Calculated properties

Within r2SCAN meta-GGA, RhCaSr3 (C2/m, No. 12) is found to have an imaginary dielectric function ε2 (interband only) at 0.5 eV of 54, an imaginary dielectric function ε2 (interband only) at 0.75 eV of 45, an imaginary dielectric function ε2 (interband only) at 1 eV of 31, an imaginary dielectric function ε2 (interband only) at 1.25 eV of 17, an imaginary dielectric function ε2 (interband only) at 1.5 eV of 12 and an imaginary dielectric function ε2 (interband only) at 2 eV of 7.3. Within r2SCAN meta-GGA, SnZn3Ir2Ca2 (Cm, No. 8) is found to have an imaginary dielectric function ε2 (interband only) at 0.5 eV of 79, an imaginary dielectric function ε2 (interband only) at 0.75 eV of 44, an imaginary dielectric function ε2 (interband only) at 1 eV of 30, an imaginary dielectric function ε2 (interband only) at 1.25 eV of 24, an imaginary dielectric function ε2 (interband only) at 1.5 eV of 24 and an imaginary dielectric function ε2 (interband only) at 2 eV of 15. Sn2Pd5Y2 (P4/mmm, No. 123) was studied in r2SCAN meta-GGA, where its imaginary dielectric function ε2 (interband only) at 0.5 eV equals 33, its imaginary dielectric function ε2 (interband only) at 0.75 eV equals 33, its imaginary dielectric function ε2 (interband only) at 1 eV equals 30, its imaginary dielectric function ε2 (interband only) at 1.25 eV equals 38, its imaginary dielectric function ε2 (interband only) at 1.5 eV equals 35 and its imaginary dielectric function ε2 (interband only) at 2 eV equals 16. Within r2SCAN meta-GGA, V6C2N (P-3m1, No. 164) is found to have an imaginary dielectric function ε2 (interband only) at 3 eV of 18 and an imaginary dielectric function ε2 (interband only) at 5 eV of 8.7. Within r2SCAN meta-GGA, RhMg2LaBa (P4/mmm, No. 123) is found to have an imaginary dielectric function ε2 (interband only) at 0.5 eV of 21, an imaginary dielectric function ε2 (interband only) at 0.75 eV of 18, an imaginary dielectric function ε2 (interband only) at 1 eV of 10, an imaginary dielectric function ε2 (interband only) at 1.25 eV of 11, an imaginary dielectric function ε2 (interband only) at 1.5 eV of 15 and an imaginary dielectric function ε2 (interband only) at 2 eV of 13. Within r2SCAN meta-GGA, AlAu2Ca (Pnma, No. 62) is found to have an imaginary dielectric function ε2 (interband only) at 0.5 eV of 52, an imaginary dielectric function ε2 (interband only) at 0.75 eV of 56, an imaginary dielectric function ε2 (interband only) at 1 eV of 44, an imaginary dielectric function ε2 (interband only) at 1.25 eV of 28, an imaginary dielectric function ε2 (interband only) at 1.5 eV of 24 and an imaginary dielectric function ε2 (interband only) at 2 eV of 17. Within r2SCAN meta-GGA, Ti4AgS8 (R-3m, No. 166) is found to have an imaginary dielectric function ε2 (interband only) at 3 eV of 4.6 and an imaginary dielectric function ε2 (interband only) at 5 eV of 8.2. Within r2SCAN meta-GGA, Heusler GaMnRu2 is found to have an imaginary dielectric function ε2 (interband only) at 0.5 eV of 33, an imaginary dielectric function ε2 (interband only) at 0.75 eV of 52, an imaginary dielectric function ε2 (interband only) at 1 eV of 52, an imaginary dielectric function ε2 (interband only) at 1.25 eV of 45, an imaginary dielectric function ε2 (interband only) at 1.5 eV of 38 and an imaginary dielectric function ε2 (interband only) at 2 eV of 29. Ni9Fe2Ti (P4/mmm, No. 123) was studied in r2SCAN meta-GGA, where its imaginary dielectric function ε2 (interband only) at 0.5 eV equals 48, its imaginary dielectric function ε2 (interband only) at 0.75 eV equals 50, its imaginary dielectric function ε2 (interband only) at 1 eV equals 56, its imaginary dielectric function ε2 (interband only) at 1.25 eV equals 67, its imaginary dielectric function ε2 (interband only) at 1.5 eV equals 49 and its imaginary dielectric function ε2 (interband only) at 2 eV equals 36. Within r2SCAN meta-GGA, Mg4YLa (F-43m, No. 216) is found to have an imaginary dielectric function ε2 (interband only) at 3 eV of 7.5 and an imaginary dielectric function ε2 (interband only) at 5 eV of 8.5. Sn4CuIr3Ca2 (P-4m2, No. 115) was studied in r2SCAN meta-GGA, where its imaginary dielectric function ε2 (interband only) at 3 eV equals 8.2 and its imaginary dielectric function ε2 (interband only) at 5 eV equals 6.8. Within r2SCAN meta-GGA, Co3Cu (R-3m) is found to have an imaginary dielectric function ε2 (interband only) at 0.5 eV of 45, an imaginary dielectric function ε2 (interband only) at 0.75 eV of 40, an imaginary dielectric function ε2 (interband only) at 1 eV of 32, an imaginary dielectric function ε2 (interband only) at 1.25 eV of 25, an imaginary dielectric function ε2 (interband only) at 1.5 eV of 22 and an imaginary dielectric function ε2 (interband only) at 2 eV of 19. Sn2In2Ag7 (C2/m, No. 12) was studied in r2SCAN meta-GGA, where its imaginary dielectric function ε2 (interband only) at 0.5 eV equals 118, its imaginary dielectric function ε2 (interband only) at 0.75 eV equals 76, its imaginary dielectric function ε2 (interband only) at 1 eV equals 53, its imaginary dielectric function ε2 (interband only) at 1.25 eV equals 38, its imaginary dielectric function ε2 (interband only) at 1.5 eV equals 28 and its imaginary dielectric function ε2 (interband only) at 2 eV equals 19. BiRhSr (P2_1/m, No. 11) was studied in r²SCAN+rVV10, where its imaginary dielectric function ε2 (interband only) at 3 eV equals 8.0 and its imaginary dielectric function ε2 (interband only) at 5 eV equals 6.0. Sc4GeS3 (I4/mmm, No. 139) was studied in r2SCAN meta-GGA, where its imaginary dielectric function ε2 (interband only) at 3 eV equals 7.8 and its imaginary dielectric function ε2 (interband only) at 5 eV equals 5.8. BiZnAu2 (P2_1/m, No. 11) was studied in r2SCAN meta-GGA, where its imaginary dielectric function ε2 (interband only) at 0.5 eV equals 95, its imaginary dielectric function ε2 (interband only) at 0.75 eV equals 64, its imaginary dielectric function ε2 (interband only) at 1 eV equals 49, its imaginary dielectric function ε2 (interband only) at 1.25 eV equals 37, its imaginary dielectric function ε2 (interband only) at 1.5 eV equals 29 and its imaginary dielectric function ε2 (interband only) at 2 eV equals 24. Within r2SCAN meta-GGA, Ni5Fe (Cmmm, No. 65) is found to have an imaginary dielectric function ε2 (interband only) at 3 eV of 13 and an imaginary dielectric function ε2 (interband only) at 5 eV of 4.6. CrMnIr6 (P4/mmm) was studied in r2SCAN meta-GGA, where its imaginary dielectric function ε2 (interband only) at 0.5 eV equals 125, its imaginary dielectric function ε2 (interband only) at 0.75 eV equals 72, its imaginary dielectric function ε2 (interband only) at 1 eV equals 55, its imaginary dielectric function ε2 (interband only) at 1.25 eV equals 52, its imaginary dielectric function ε2 (interband only) at 1.5 eV equals 36 and its imaginary dielectric function ε2 (interband only) at 2 eV equals 43. Within r2SCAN meta-GGA, InTi3CN (P-3m1, No. 164) is found to have an imaginary dielectric function ε2 (interband only) at 0.5 eV of 68, an imaginary dielectric function ε2 (interband only) at 0.75 eV of 44, an imaginary dielectric function ε2 (interband only) at 1 eV of 37, an imaginary dielectric function ε2 (interband only) at 1.25 eV of 30, an imaginary dielectric function ε2 (interband only) at 1.5 eV of 24 and an imaginary dielectric function ε2 (interband only) at 2 eV of 21. Within r2SCAN meta-GGA, PdNbTi2 (P4/mmm, No. 123) is found to have an imaginary dielectric function ε2 (interband only) at 3 eV of 16 and an imaginary dielectric function ε2 (interband only) at 5 eV of 10. Cr3V2Ge (P6_3/mmc, No. 194) was studied in r2SCAN meta-GGA, where its imaginary dielectric function ε2 (interband only) at 3 eV equals 24 and its imaginary dielectric function ε2 (interband only) at 5 eV equals 9.0. InMg2Y2 (R-3m, No. 166) was studied in r2SCAN meta-GGA, where its imaginary dielectric function ε2 (interband only) at 3 eV equals 11 and its imaginary dielectric function ε2 (interband only) at 5 eV equals 6.0. Within r2SCAN meta-GGA, Ba2Mg2Zn3 (C2/m) is found to have an imaginary dielectric function ε2 (interband only) at 3 eV of 9.0 and an imaginary dielectric function ε2 (interband only) at 5 eV of 2.7. Ga6Rh4Ca (P-6m2, No. 187) was studied in r2SCAN meta-GGA, where its imaginary dielectric function ε2 (interband only) at 0.5 eV equals 76, its imaginary dielectric function ε2 (interband only) at 0.75 eV equals 62, its imaginary dielectric function ε2 (interband only) at 1 eV equals 67, its imaginary dielectric function ε2 (interband only) at 1.25 eV equals 43, its imaginary dielectric function ε2 (interband only) at 1.5 eV equals 26 and its imaginary dielectric function ε2 (interband only) at 2 eV equals 18. Within r2SCAN meta-GGA, ZnPdCaGe2 (I-4m2, No. 119) is found to have an imaginary dielectric function ε2 (interband only) at 0.5 eV of 27, an imaginary dielectric function ε2 (interband only) at 0.75 eV of 32, an imaginary dielectric function ε2 (interband only) at 1 eV of 24, an imaginary dielectric function ε2 (interband only) at 1.25 eV of 14, an imaginary dielectric function ε2 (interband only) at 1.5 eV of 11 and an imaginary dielectric function ε2 (interband only) at 2 eV of 14. Ti4VAu3 (P4/mmm) was studied in r2SCAN meta-GGA, where its imaginary dielectric function ε2 (interband only) at 0.5 eV equals 72, its imaginary dielectric function ε2 (interband only) at 0.75 eV equals 51, its imaginary dielectric function ε2 (interband only) at 1 eV equals 42, its imaginary dielectric function ε2 (interband only) at 1.25 eV equals 28, its imaginary dielectric function ε2 (interband only) at 1.5 eV equals 22 and its imaginary dielectric function ε2 (interband only) at 2 eV equals 18. MgCu2K2Se4 (C2/m, No. 12) was studied in r2SCAN meta-GGA, where its imaginary dielectric function ε2 (interband only) at 3 eV equals 1.0 and its imaginary dielectric function ε2 (interband only) at 5 eV equals 4.3. Within r2SCAN meta-GGA, Zr5C3As2 (R-3m, No. 166) is found to have an imaginary dielectric function ε2 (interband only) at 3 eV of 13 and an imaginary dielectric function ε2 (interband only) at 5 eV of 8.9. Sn2PdLa8 (C2/m, No. 12) was studied in r2SCAN meta-GGA, where its imaginary dielectric function ε2 (interband only) at 3 eV equals 12 and its imaginary dielectric function ε2 (interband only) at 5 eV equals 5.4. Ru4NbY3 (P4/mmm, No. 123) was studied in r2SCAN meta-GGA, where its imaginary dielectric function ε2 (interband only) at 0.5 eV equals 48, its imaginary dielectric function ε2 (interband only) at 0.75 eV equals 33, its imaginary dielectric function ε2 (interband only) at 1 eV equals 28, its imaginary dielectric function ε2 (interband only) at 1.25 eV equals 29, its imaginary dielectric function ε2 (interband only) at 1.5 eV equals 24 and its imaginary dielectric function ε2 (interband only) at 2 eV equals 19. Within r2SCAN meta-GGA, Nb2TaHfC4 (P2/m, No. 10) is found to have an imaginary dielectric function ε2 (interband only) at 0.5 eV of 61, an imaginary dielectric function ε2 (interband only) at 0.75 eV of 25, an imaginary dielectric function ε2 (interband only) at 1 eV of 15, an imaginary dielectric function ε2 (interband only) at 1.25 eV of 12, an imaginary dielectric function ε2 (interband only) at 1.5 eV of 11 and an imaginary dielectric function ε2 (interband only) at 2 eV of 8.0. ZrHfS (C2/m, No. 12) was studied in r2SCAN meta-GGA, where its imaginary dielectric function ε2 (interband only) at 0.5 eV equals 31, its imaginary dielectric function ε2 (interband only) at 0.75 eV equals 30, its imaginary dielectric function ε2 (interband only) at 1 eV equals 29, its imaginary dielectric function ε2 (interband only) at 1.25 eV equals 26, its imaginary dielectric function ε2 (interband only) at 1.5 eV equals 24 and its imaginary dielectric function ε2 (interband only) at 2 eV equals 17.